First-principles data

Sr₂Ga₂S₅ (space group Pbca) by r2SCAN -> rms atomic displacement of strontium per Cartesian direction at 298 K 0.111 Å, rms atomic displacement of gallium per Cartesian direction at 298 K 0.097 Å, rms atomic displacement of sulfur per Cartesian direction at 298 K 0.102 Å
Mg₃TeSe₂ (space group Cc) by r2SCAN+rVV10 -> rms atomic displacement of magnesium per Cartesian direction at 298 K 0.130 Å, rms atomic displacement of tellurium per Cartesian direction at 298 K 0.124 Å, rms atomic displacement of selenium per Cartesian direction at 298 K 0.119 Å
CuMn₂(PO₄)₂ (space group P-1) by r2SCAN+U -> rms atomic displacement of copper per Cartesian direction at 298 K 0.086 Å, rms atomic displacement of manganese per Cartesian direction at 298 K 0.091 Å, rms atomic displacement of phosphorus per Cartesian direction at 298 K 0.074 Å, rms atomic displacement of oxygen per Cartesian direction at 298 K 0.096 Å
SrZnF₄ (space group I4₁/a) by r2SCAN -> rms atomic displacement of strontium per Cartesian direction at 298 K 0.099 Å, rms atomic displacement of zinc per Cartesian direction at 298 K 0.113 Å, rms atomic displacement of fluorine per Cartesian direction at 298 K 0.139 Å
CaNi₂TeO₆ (space group R3) by r2SCAN+U -> rms atomic displacement of calcium per Cartesian direction at 298 K 0.076 Å, rms atomic displacement of nickel per Cartesian direction at 298 K 0.069 Å, rms atomic displacement of tellurium per Cartesian direction at 298 K 0.054 Å, rms atomic displacement of oxygen per Cartesian direction at 298 K 0.076 Å
Mn2SiSe4 (space group Pnma) by r2SCAN -> rms atomic displacement of manganese per Cartesian direction at 298 K 0.122 Å, rms atomic displacement of silicon per Cartesian direction at 298 K 0.094 Å, rms atomic displacement of selenium per Cartesian direction at 298 K 0.100 Å
Co(NO₃)₂·2H₂O (space group P2₁/c) by r2SCAN+U+rVV10 -> rms atomic displacement of cobalt per Cartesian direction at 298 K 0.105 Å, rms atomic displacement of nitrogen per Cartesian direction at 298 K 0.113 Å, rms atomic displacement of hydrogen per Cartesian direction at 298 K 0.206 Å, rms atomic displacement of oxygen per Cartesian direction at 298 K 0.133 Å
Ti2GeSi3 (space group Pmmn) by r2SCAN -> rms atomic displacement of titanium per Cartesian direction at 298 K 0.059 Å, rms atomic displacement of germanium per Cartesian direction at 298 K 0.068 Å, rms atomic displacement of silicon per Cartesian direction at 298 K 0.070 Å
SrPtO₃ (space group Cmcm) by r2SCAN -> rms atomic displacement of strontium per Cartesian direction at 298 K 0.070 Å, rms atomic displacement of platinum per Cartesian direction at 298 K 0.051 Å, rms atomic displacement of oxygen per Cartesian direction at 298 K 0.071 Å
SrB₁₂H₁₂ (space group P31c) by r2SCAN -> rms atomic displacement of strontium per Cartesian direction at 298 K 0.123 Å, rms atomic displacement of boron per Cartesian direction at 298 K 0.122 Å, rms atomic displacement of hydrogen per Cartesian direction at 298 K 0.181 Å
SrB₄O₇ (space group Pmn2₁) by r2SCAN -> rms atomic displacement of strontium per Cartesian direction at 298 K 0.077 Å, rms atomic displacement of boron per Cartesian direction at 298 K 0.058 Å, rms atomic displacement of oxygen per Cartesian direction at 298 K 0.062 Å
vaterite-type GdBO₃ (space group C2/c) by r2SCAN -> rms atomic displacement of gadolinium per Cartesian direction at 298 K 0.061 Å, rms atomic displacement of boron per Cartesian direction at 298 K 0.063 Å, rms atomic displacement of oxygen per Cartesian direction at 298 K 0.071 Å
K₂Cd₂O₃ (space group P2₁/c) by r2SCAN -> rms atomic displacement of potassium per Cartesian direction at 298 K 0.157 Å, rms atomic displacement of cadmium per Cartesian direction at 298 K 0.114 Å, rms atomic displacement of oxygen per Cartesian direction at 298 K 0.136 Å
Lu₅Ru₂O₁₂ (space group C2/m) by r2SCAN -> rms atomic displacement of lutetium per Cartesian direction at 298 K 0.062 Å, rms atomic displacement of ruthenium per Cartesian direction at 298 K 0.053 Å, rms atomic displacement of oxygen per Cartesian direction at 298 K 0.074 Å
La₃Ga₅HfO₁₄ (space group P321) by r2SCAN -> rms atomic displacement of lanthanum per Cartesian direction at 298 K 0.080 Å, rms atomic displacement of gallium per Cartesian direction at 298 K 0.077 Å, rms atomic displacement of hafnium per Cartesian direction at 298 K 0.070 Å, rms atomic displacement of oxygen per Cartesian direction at 298 K 0.100 Å
EuIr4In2Ge4 (space group I-42m) by r2SCAN -> rms atomic displacement of europium per Cartesian direction at 298 K 0.095 Å, rms atomic displacement of iridium per Cartesian direction at 298 K 0.062 Å, rms atomic displacement of indium per Cartesian direction at 298 K 0.085 Å, rms atomic displacement of germanium per Cartesian direction at 298 K 0.073 Å